Simulation summary

r2SCAN meta-GGA run on Mo4Fe4GeSi3 in Pmn21 finished: enthalpy of formation = -0.22 eV/atom
r2SCAN+rVV10 run on Pd3Hg5Te in I-4m2, tetragonal finished: K0 = 88 GPa
r2SCAN meta-GGA run on MgZnBeO3 in P6_1, hexagonal finished: net spin moment = 0.00 Bohr magnetons per atom
r2SCAN meta-GGA run on BaSb2Te4 in I-42d, tetragonal, (100) surface finished: surface energy = 0.19 J m-2
r2SCAN meta-GGA run on Ba2MnAlN3 in P-1, triclinic finished: enthalpy of formation = -0.88 eV/atom
G₀W₀@HSE06 with spin-orbit coupling run on NaBi2 in C2/m, start: HSE06 finished: G0W0 class margin = 0.17 eV, signed inversion gap at the G0W0 level (negative when bands are inverted) = -0.37 eV, lasting inversion energy E_inv at the G_0W_0 level = -0.17 eV
r2SCAN+rVV10 run on La2GeTe4 in C2/m, monoclinic finished: net spin moment = 0.00 Bohr magnetons per atom
r2SCAN+U+rVV10 run on Cs3MnCl5 in I4/mcm finished: modulus of rigidity (G) = 9 GPa, E-modulus = 23 GPa
r2SCAN+rVV10 run on Mg4SnO5 in I4, tetragonal finished: volume = 11.4 Å^3/atom
r2SCAN meta-GGA run on YMn4C3 in P4/mmm, tetragonal finished: volume = 11.0 Å^3/atom
r2SCAN meta-GGA run on Ag3Sn2Ge3P6 in I-43m finished: net spin moment = 0.00 Bohr magnetons per atom
the RPA on formation and cohesion (on r2SCAN's orbitals) run on WRe3C2 in P-6m2 finished: RPA formation energy = -0.11 eV/atom, RPA cohesive energy = 7.81 eV/atom